c-indium(III) oxide, indium-site molybdenum (Mo(In)), charge +3, on the In site with 6 O at 2.13 to 2.23 Å, atom: In with 6 O at 2.13 to 2.42 Å, 3.5 Å from the defect
functional: PBEsol ΔSCF on r2SCAN geometries
remark: such values missed their lab check, which had only other elements
In 3d BE shift referenced to the same crystallographic site in the pristine host: 1.13 eV
In 3d core-level binding energy shift relative to the average over In sites in the perfect crystal: 1.09 eV

platinum silicide (PtSi) [Pnma], isolated 1.08 nm thick (010) slab, 6 monolayers
functional: RPBE on rescaled r2SCAN geometries
remark: this method missed its lab check on elements' work functions
electron work function: 4.80 eV

an isolated pair of neutral Na and Sn atoms, lowest electronic state found, classical scattering by the repulsive part of the potential, by centre-of-mass energy
functional: scalar-relativistic MP2
remark: not checked against measurements
transport cross section at 100 eV: 3.61 Å²
transport cross section at 300 eV: 2.18 Å²
transport cross section at 1000 eV: 1.06 Å²
transport cross section at 3000 eV: 0.502 Å²

amorphous multicomponent oxide with In, Ga and Zn cations in a mole ratio of 4:2:3, O atom (bonded to 3 In and 1 Zn; 3.49 Å from the defect) at an O vacancy (charge +2; the missing O was bonded to 1 In, 2 Ga and 1 Zn; nearest metals In at 2.2 Å, Ga at 2.2 Å, Ga at 2.4 Å, Zn at 3.1 Å and Ga at 3.2 Å)
functional: r2SCAN
remark: not checked against measurements; a learned potential made the glass; the structure isn't a minimum in HSE06; without the cell's charged background, about 0.2 eV higher per unit of positive charge; with the core hole its sign may differ
initial-state O 1s core-level shift (CLS) from the mean O binding energy in the defect-free film: 0.28 eV
initial-state contribution to the O 1s binding energy shift, referenced to the same atom with no defect present: -0.01 eV

a-Al2O3/a-InGaZnO4 interface with a nearby oxygen vacancy, 5.1 Å into the amorphous Al2O3 from interface 2, total charge +1, reaction: H in the O vacancy → the vacancy + H on a nearby anion
functional: r2SCAN + harmonic transition-state theory
remark: one path at one site in one model; only H's modes are counted; no tunnelling; not checked against measurements
k_f,H/k_f,D at 125 °C: 2.3
k_f,H/k_f,D at 400 °C: 1.8
reverse H/D kinetic isotope effect at 125 °C: 4.3
reverse H/D kinetic isotope effect at 400 °C: 2.5

TlCu6S4 [I4/mmm], r2SCAN-optimized geometry
functional: PBEsol
areal ballistic conductance for transport normal to the (001) plane: 0.106 ×10¹⁵ S/m²
areal ballistic conductance for transport normal to the (100) plane: 0.265 ×10¹⁵ S/m²
areal ballistic conductance for transport normal to the (110) plane: 0.237 ×10¹⁵ S/m²
areal ballistic conductance for transport normal to the (101) plane: 0.263 ×10¹⁵ S/m²
areal ballistic conductance for transport normal to the (111) plane: 0.236 ×10¹⁵ S/m²

zinc-blende GeSi, germanium-site zinc (Zn(Ge)), ordered approximant, net defect charge -2 e, 1×10²⁶ defects/m³, e-ph scattering omitted
functional: PBEsol (partly with r2SCAN force constants) + T-matrix and Boltzmann transport
remark: the same calculation in r2SCAN missed its lab check on dopants that give free carriers; the real, disordered material conducts heat much less well
lattice thermal conductivity (T = 300 K, boundary mean free path Λ_b = 20 nm): 8.29 W/(m K)
lattice thermal conductivity (T = 300 K, boundary mean free path Λ_b = 100 nm): 19.0 W/(m K)
lattice thermal conductivity (T = 300 K, boundary mean free path Λ_b = 1000 nm): 40.6 W/(m K)

Si3Ge (P-4m2) with Al on 4.17% of the Si sites (1.5×10²¹ cm⁻³), ordered alloy, periodic array of neutral dopants, site beside 2 Si and 2 Ge, at the undoped r2SCAN lattice, site symmetry mm2, no spin-orbit coupling
functional: r2SCAN
remark: not checked against measurements; another form is close in energy, and other methods may prefer it
energy of the conduction valley at 0.33 of the way from Γ to Z relative to the band edge (undoped host): 0.189 eV
change on doping in the energy of the conduction valley at 0.33 of the way from Γ to Z relative to the band edge: 0.006 eV